Computed values

Task: estimate the hybrid DFT (HSE06) result for Ca on Al's site next to Cl on O's site in α-Al2O3 (R-3c) (charge +1, spin 1/2, about C1 symmetry, nucleus: Al with 6 O at 1.85 to 1.97 Å, 1.87 Å from the atom with the most spin) (remark: the isotropic part lacks core polarization).
Answer: smallest-magnitude principal component of A(²⁷Al) -10.6 MHz, intermediate-magnitude principal value of the ²⁷Al hyperfine tensor -12.6 MHz and principal ²⁷Al hyperfine coupling of largest magnitude -13.3 MHz

Task: estimate the r²SCAN ΔSCF result for F on N's site next to In on Ga's site in wurtzite GaN (P63mc) (charge 0, atom: F with 3 Ga at 1.93 to 2.27 Å and 1 N at 2.50 Å, part of the defect) (remark: such values missed their lab check, which had only other elements).
Answer: F 1s core-level shift with respect to F_N in the +2 charge state -1.96 eV, initial-state component of the F 1s XPS chemical shift, referenced to fluorine substituting for nitrogen in the +2 charge state -2.10 eV and final-state relaxation contribution to the F 1s BE shift (reference: F on the N sublattice at charge +2) 0.14 eV

Task: estimate the hybrid DFT (HSE06) result for Li on Al's site next to S on N's site in wurtzite AlN (P63mc) (in its lowest form at each charge) (remark: not checked against measurements).
Answer: formation energy change ΔE_form at the VBM for defect charge +1 and a -1.5% hydrostatic change in cell volume 261 meV, formation energy change ΔE_form at the VBM for defect charge +1 and a +1.5% hydrostatic change in cell volume -263 meV, formation energy at -2% (001) biaxial strain relative to the unstrained crystal, charge state +1, Fermi level at the valence band maximum 434 meV, formation energy at +2% (001) biaxial strain relative to the unstrained crystal, charge state +1, Fermi level at the valence band maximum -499 meV, change in defect formation energy at -1% strain under uniaxial stress along [100] for charge state +1, most favorable orientation, Fermi level at the VBM 63 meV and change in defect formation energy at +1% strain under uniaxial stress along [100] for charge state +1, most favorable orientation, Fermi level at the VBM -91 meV

Task: estimate the HSE06 ΔSCF result for an N atom (bonded to 1 Si at 1.78 Å, 1 Al at 1.99 Å and 2 Ga at 2.01 to 2.02 Å; bonded to the added Si; 1.3 Å into the Al0.25Ga0.75N from the interface at the metal face (0001) of Al0.25Ga0.75N) at a Ga dangling bond (backed by three N) with Si in place of the Ga (charge +1; spin moment 1 μB; 0.8 Å into the Al0.25Ga0.75N from the interface at the metal face (0001) of Al0.25Ga0.75N) in a stack of SiO₂ on polar Al₀.₂₅Ga₀.₇₅N surfaces (remark: atoms' shifts narrowly missed their lab check; one small model of the interface; the mean of any spin-split line).
Answer: N 1s core-level shift relative to the same atom in the defect-free structure 1.16 eV

Task: estimate the HSE06 on r²SCAN+rVV10 geometries result for Li/Sc co-substituted wurtzite ZnO with cation-site fractions of 4.17% Li and 4.17% Sc (0 GPa, one Zn₄₄Li₂Sc₂O₄₈ quasirandom supercell, spatially uniform +P to −P switching through P6_3/mmc) (remark: not checked against measurements).
Answer: polarization switching barrier 101.9 meV per formula unit

Task: estimate the PBEsol on rescaled r²SCAN geometries result for an excess chlorine atom in a-Ta₅₀N₃₂O₁₈ (one cell, most stable site, distances to neighboring Ta atoms 2.47, 2.55, 2.75 and 2.77 Å, without ZPE correction) (remark: not checked against measurements; a cell of the glass isn't fully settled; a most stable site has a host atom moved to another place, and a lower one may have been missed; a learned potential made the glass).
Answer: solution energy E_sol at the lowest-energy site (per atom, referenced to Cl₂ gas) -1.85 eV

Q: What does DFT (r2SCAN) give for an In atom (neighbours O at 2.01, 2.13, 2.14, 2.18 and 2.53 Å; nearest metal Ga at 3.06 Å; 3.88 Å from the defect) at an O vacancy (charge +2; the missing O was bonded to 2 In and 2 Ga; nearest metals In at 2.0 Å, Ga at 2.3 Å, Ga at 2.4 Å, In at 2.5 Å and In at 3.5 Å) in non-crystalline In-Ga oxide of metal composition In:Ga = 1:2 (remark: not checked against measurements; a learned potential made the glass; without the cell's charged background, about 0.2 eV higher per unit of positive charge; with the core hole its sign may differ)?
A: The initial-state In 1s binding energy relative to the average for indium in the defect-free film is 0.29 eV and the initial-state contribution to the In 1s binding energy shift, referenced to the same atom with no defect present is 0.32 eV.

Task: estimate the r²SCAN+rVV10 result for a free-standing (001) film of 6 cation layers cut from antipolar orthorhombic (Pbca) Hf0.5Zr0.5O2 (indexed on a 10.0 × 5.2 × 5.1 Å cell, Hf and Zr in alternate planes, bare, doped with 1 Ti for Hf per 53 Å² cell, dopants in the middle layers) (remark: not checked against measurements).
Answer: mean Ti ECoN 6.3, average Ti–ligand distance in the first coordination shell 2.042 Å, mean Bader charge qB of titanium 2.35 e and average change in the vectors between bonded atoms far from any dopant 0.01 Å

Task: estimate the DFT (r2SCAN) result for interstitial O in the coincidence interface of θ-CuAl₂(001), terminated by Al, with WC-type TaN(0001), terminated by N (1 solute per 1.08 nm², 3:15 surface unit cell match, twist angle 15°, TaN strain 0.1% and -3.7%) (remark: this method missed its lab check; an idealized interface, with no sites tried inside the TaN; the fracture surfaces are metastable; the host has moments that may be an artifact; the conductor would break within itself first).
Answer: change in ideal work of separation per segregant atom, Rice-Wang thermodynamic model, segregant on the CuAl₂ fracture surface (negative if embrittling) 0.11 eV and solute-induced change in the work of separation per unit area, with the solute left on the CuAl₂ fracture surface 0.02 J m-2

Q: What does DFT (r2SCAN) give for amorphous Ta₅₀Si₂₀N₃₀ with one Ta atom replaced by Sb (averaged over the different sites) (remark: not checked against measurements; a learned potential made the glass)?
A: The substitutional formation energy referenced to bulk Sb and bulk Ta is 3.14 eV.

Q: What does DFT (r2SCAN) give for interstitial Li diffusion in NW₂ (I4₁/amd, no. 141)?
A: The QTAIM charge of Li in the ground-state configuration is 0.79 e, the magnetic moment of the lithium atom in the minimum-energy configuration is 0 μB, the ground-state relaxation volume is 12.4 Å^3, the shortest Li–N interatomic distance in the most stable configuration is 2.07 Å and the shortest Li–W interatomic distance in the most stable configuration is 2.12 Å.

Q: What does harmonic transition-state theory on r²SCAN+rVV10//rev-vdW-DF2 give for the reaction cyclo[CH(O)CHCHCHCH]* → (Cp)* + O* on Cu(111) (remark: the same calculation in rev-vdW-DF2 missed its lab check on barriers)?
A: The log10(k1/s⁻¹), forward step, T = 200 °C is 8.0, the log10(k1/s⁻¹), forward step, T = 300 °C is 9.0, the log10(k1/s⁻¹), forward step, T = 400 °C is 9.7 and the common logarithm of the rate constant of the back reaction in s⁻¹ per site, at 300 °C and unit coverages is 1.4.